First-principles data

An N atom (in C8H25N4Sn; bonded to H, 2 C and Sn) of reacted Sn(NMe2)4 (turned into C8H25N4Sn (with H from the slab, on O)) on a-SiO2 (4.1 OH/nm²) (θ = 0.69 nm⁻²) was studied in HSE06 ΔSCF on r2SCAN+rVV10 geometries (remark: not checked against measurements; one small patch, and a learned potential made the glass; the surface is metastable, as it has a lower form; other products may be lower), where its core-level N 1s binding-energy shift (relative to N bonded to 2 C and Sn in gaseous Sn(NMe2)4) equals 2.49 eV.